According to r2SCAN, Pd2 Pt1 Sb1 (P4/mmm, No. 123) has an elastic stiffness C11 of 215 GPa, an elastic stiffness C12 of 161 GPa, an elastic stiffness C13 of 155 GPa, an elastic stiffness C33 of 210 GPa, an elastic stiffness C44 of 38.9 GPa and an elastic stiffness C66 of 39.5 GPa.

According to r2SCAN, BaSrAuZn (Amm2) has a real part of the dielectric function at 633 nm of -7.2 and an imaginary part of the dielectric function at 633 nm of 8.2.